Computed values

| Formula | Symmetry | System | Theory | Result | observed |
|---|---|---|---|---|---|
| rhombohedral Pd3Si4 | R-3m | under biaxial strain of -1.2% in the (0001) plane | r²SCAN | calculated bandgap energy 0.00 eV | - |
| tetragonal YRhC | P4_2/mmc | - | r²SCAN | atomic volume 16.5 A^3/atom | - |
| orthorhombic K7CuO4 | Imm2 | - | GGA-PBEsol | calculated bandgap energy 0.00 eV | - |
| chalcopyrite BeCN2 | - | - | GGA-PBEsol | ΔE_f -0.57 eV atom⁻¹ | - |
| monoclinic Ti2Ta2Se7Te | Pm | at the lattice parameters of Hf2Ta2Se7Te | rev-vdW-DF2 | density of states N(E) averaged over approximately E_F ± 0.4 eV 0.510 states/eV per atom | - |
| pyrochlore Sc2Si2O7 | Fd-3m | - | SCAN | m_h* (harmonic average over directions) 1.409 m0 | - |
| hexagonal Ni7Cu2 | P-62m | - | GGA-PBEsol | unit-cell parameter a 6.768 Å; c 2.417 Å; theoretical density 9.315 g/cc; mean nearest-neighbour distance 2.382 Å | - |
| monoclinic WO3 | P2_1/c | shear strain of +3% between the [010] and [001] directions | GW (G0W0@r2SCAN) | calculated bandgap energy 2.67 eV | unstrained WO3 (P21/c): band gap = 2.7 eV (indirect) |
| monoclinic Sr2Cu6Sn | C2/m | - | PET-OMat-S (machine-learned potential) | lowest zone-center optical phonon frequency (negative if imaginary) 68.23 cm-1 | - |
| tetragonal ordered Cs0.5Rb1.5S | P-4m2 | - | GGA-PBEsol | lowest zone-center optical phonon frequency (negative if imaginary) 43.85 cm-1 | - |
| WC-type RuB | - | under 6 GPa pressure | r²SCAN | atomic volume 9.9 A^3/atom | - |
| K2Al2Se3S | Pm | - | MACE-MPA-0 (machine-learned potential) | ΔE_f -1.17 eV atom⁻¹ | - |